DFT results

Q: What does r²SCAN give for a C vacancy with added 4 H near the interface of nitrided SiO2 on the polar faces of 4H-SiC (interface 1, nitrided SiO$_{2}$ against the Si face ((0001)) of 4H-SiC, 3.8 Å into the 4H-SiC) (remark: one site in one model; this method missed its lab check)?
A: The relaxed Si-H bond length, charge 0 is 1.443 angstrom, the silicon–hydrogen harmonic stretching wavenumber, charge state 0 is 2493 cm^-1, the Si-H stretching-mode wavenumber including anharmonicity, charge state 0 is 2443 cm^-1, the harmonic Si-D stretch wavenumber at charge state 0 is 1794 cm^-1 and the anharmonically corrected Si-D stretch wavenumber for charge state 0 is 1767 cm^-1.

Q: What does r²SCAN give for an O vacancy with added H and F near the interface of SiO2 on Si(001) (model 2) (0.8 Å from interface 1 on the Si side) (remark: one site in one model; this method missed its lab check)?
A: The relaxed Si-H bond length, charge 0 is 1.495 angstrom, the silicon–hydrogen harmonic stretching wavenumber, charge state 0 is 2154 cm^-1, the Si-H stretching-mode wavenumber including anharmonicity, charge state 0 is 2089 cm^-1, the harmonic Si-D stretch wavenumber at charge state 0 is 1550 cm^-1 and the anharmonically corrected Si-D stretch wavenumber for charge state 0 is 1516 cm^-1.